DFT results

At the r2SCAN+rVV10 level, monoclinic Hg<sub>4</sub>Po<sub>3</sub>Te in Pm shows a density of 9.68 g/cm³, an energy above competing phases of 76 meV/atom, a cohesive energy of 1.60 eV/atom and a states at Fermi level of 0.06 per eV per atom.
According to r2SCAN, the (103) surface of Ti2O3 in Fddd has a work function of 3.0 eV. Experimentally, Ti2O3 (R-3c) has a work function of 3.9 eV (single crystal, (10-12) face, UHV cleaved).
According to r2SCAN, orthorhombic Mg<sub>2</sub>BeO<sub>3</sub> in Pmn2<sub>1</sub> has a density of 3.42 g/cm³, an energy above competing phases of 48 meV/atom and a cohesive energy of 5.55 eV/atom.
According to r2SCAN, orthorhombic Mo<sub>4</sub>C<sub>3</sub> in Pmn2<sub>1</sub> (spin polarization neglected) has a formation energy of -0.1 eV/atom.
At the DD-r2SCANH with spin-orbit coupling level, monoclinic NbVO<sub>5</sub> in Pc shows an excess of the least direct gap over the band gap by DD-r2SCANH of 0.04 eV.
At the r2SCAN+U level, rhombohedral ZnGaMoO<sub>4</sub> in R3m shows a largest atomic moment of 1.81 μB, a magnetisation of 0.00 T and a lead of parallel spins over the best other order of -25 meV per magnetic atom.
According to r2SCAN, orthorhombic CrGe<sub>3</sub> in Pmma has a largest atomic moment of 2.96 μB, a magnetisation of 0.00 T and a size of the spin polarisation at Fermi level of 0.00 %.
At the r2SCAN+U+rVV10 level, triclinic NiMo<sub>2</sub>O<sub>7</sub> in P-1 shows a volume of 14 Å³/atom.
At the r2SCAN+rVV10 level, monoclinic Ni<sub>2</sub>InSb<sub>3</sub> in Pm shows a net magnetic moment of 0.0 μB/atom.
At the r2SCAN level, trigonal Be<sub>7</sub>BO<sub>7</sub>N in P3m1 shows a formation energy of -2.7 eV/atom.
According to r2SCAN+rVV10, monoclinic Li<sub>7</sub>Zr<sub>2</sub>O<sub>9</sub> in Cm has a volume of 9 Å³/atom.
At the r2SCAN level, TaNb4Mn4P4 in I4/m shows a net magnetic moment of 0.0 μB/atom.
At the r2SCAN level, cubic BiCu<sub>3</sub>Fe<sub>4</sub>O<sub>12</sub> in Im-3 shows a formation energy of -1.2 eV/atom.
At the r2SCAN level, trigonal Mg<sub>3</sub>Hf<sub>5</sub>B<sub>8</sub> in P-3m1 shows a bulk modulus of 138 GPa.
According to r2SCAN, monoclinic Li<sub>5</sub>NbO<sub>4</sub> in C2/c has a net magnetic moment of 0.0 μB/atom.
According to r2SCAN+rVV10, the (111) tetragonal CsMoO<sub>3</sub>F surface in P4bm has a surface energy of 0.5 J/m2.